Mg$_2$V$_2$O$_7$ (space group C2/c), neutral missing O atom (site 3 of 4), 44-atom simulation cell by DFT (PBEsol) => total spin moment m$_s$ of the cell 1.996 μB
MgHf$_2$C (11$\bar{2}$0) surface (space group R$\bar{3}$m), film 4.9 angstroms in thickness by r2SCAN meta-GGA => surface energy γ 2.22 J/m^2
HfVO$_4$ (space group P2/c), neutral Li interstitial, 24-atom simulation cell by OFR2 => total spin moment m$_s$ of the cell 5 μB, largest on-site spin moment 1.419 μB
NpCl$_4$ (110) surface (space group I4$_1$/amd), film 8.7 angstroms in thickness by DFT (PBEsol) => surface energy γ 0.15 J/m^2
ZrNbSb (100) surface (space group Pnma), film 11.0 angstroms in thickness by optB88-vdW (remark: doubtful: it includes the strain energy of another functional's geometry) => surface energy γ 2.14 J/m^2
Sc3GaAl2N6 (space group Cm), O substituting for N (next to 3 Al and 1 Sc), 16.7% O by r2SCAN meta-GGA => cell parameter a 10.98 angstrom, lattice parameter b 3.391 angstrom, cell parameter along the c axis 7.657 angstrom, average distance from the dopant site to its 4 nearest neighbors 2.012 angstrom, volume change per atom -2.682 %
WMo2S6 (space group Cm), sheet, 1 layer by HSE12+SOC => VBM depth below vacuum 6.29 eV
Hf$_2$ZrPt$_3$Al$_3$ (space group Amm2) by MS2 => atomic volume 17.2 Å3/atom
CdGaSbTe (space group R3m) by GW (G0W0 from r2SCAN) => calculated largest gap near E$_F$ 0.537 eV, calculated gap between the highest occupied and lowest unoccupied levels 0.537 eV
Mg$_4$STe$_3$ (space group Pmn2$_1$), Br at the S position, site fraction 1/4 by HSE06 hybrid DFT => calculated largest gap near E$_F$ 3.081 eV, calculated gap between the highest occupied and lowest unoccupied levels 0.000 eV
NaGdS$_2$ (space group R$\bar{3}$m), neutral Na interstitial, 28-atom cell, chemical potentials of the pure elements by PET-OMat-S (machine-learned potential) => defect formation energy 0.65 eV
EuZnCuGa$_2$ (space group I2$_1$2$_1$2$_1$) by PET-OMat-S (machine-learned potential) => transverse sound velocity v$_t$ of the polycrystalline aggregate 1.961 km s⁻¹, Debye temperature from elastic constants 243.8 K